Calculated properties

When TlLuSe$_{2}$ in R$\bar{3}$m is calculated with DFT-r2SCAN (remark: without LO-TO splitting), the highest zone-center phonon frequency is 169 cm⁻¹.
We ran DFT-HSE06 on Cs$_{2}$Ta$_{3}$ReO$_{12}$ in R3m and found that its calculated least direct gap is 3.49 eV and its density is 6.93 g/cm³.
We ran DFT-PBEsol on CaCu$_{2}$Si in P6$_{3}$/mmc and found that its volume is 17.4 Å³ per atom.
We ran r²SCAN+rVV10 on Li$_{2}$IrPt in R$\bar{3}$m and found that its spin polarisation of the current, negative for the minority spin is 0.0 %, its root-mean-square Fermi velocity is 7.17 10⁵ m/s, its lowest plasma frequency of any direction is 1.12 eV, its resistivity times mean free path is 9.3 10⁻¹⁶ Ω m², its resistivity times mean free path, along the best axis is 6.3 10⁻¹⁶ Ω m² and its resistivity times mean free path, along the worst axis is 200.2 10⁻¹⁶ Ω m².